First-principles data

crystal; symmetry; theory; remark; result
ZrNi3(10-10)/hexagonal Si3N4(10-10) junction; -; r2SCAN+rVV10; -; "shortest nearest-neighbour distance across the interface 2.05 Å; interface dipole potential step ΔV -1.45 eV"
Pt(100)/PdCu3(100) junction; -; r2SCAN+rVV10; -; "work of interfacial separation 4.26 J/m²; shortest nearest-neighbour distance across the interface 2.47 Å; contact potential difference Φ(Pt) − Φ(PdCu3) 1.20 eV"
Zn(0001) on CaWO4(001) (scheelite structure); -; r2SCAN+rVV10; -; vertical distance across the interface 2.71 Å
Ta2N3F; No. 12; DFT-r2SCAN; -; enthalpy of formation -1.66 eV atom⁻¹
R-3c Ti2O3(01-12) on P63mc AlN(11-20); -; r2SCAN+rVV10; this method failed a lab check: work of separation; work of interfacial separation 3.04 J/m²
BaO(100)/La2Si2O7(011) stack; -; r2SCAN+rVV10 with HSE06 band edges; -; "valence band offset Ev(BaO) − Ev(La2Si2O7) 1.52 eV; conduction band offset Ec(BaO) − Ec(La2Si2O7) -2.20 eV"
IrTe2/single-layer PtTe2 junction; -; r2SCAN+rVV10; -; "rigid work of separation 0.549 J/m²; out-of-plane spacing between the 2D layer and the electrode 2.96 Å; contact work function 5.11 eV; vacuum-level shift ΔE_vac upon sheet adsorption -0.526 eV"
LiI(100)/SrCaGe(001) junction, coincidence cell 2; -; r2SCAN+rVV10; -; "work of interfacial separation 0.590 J/m²; shortest nearest-neighbour distance across the interface 2.53 Å; interface dipole potential step ΔV -0.166 eV"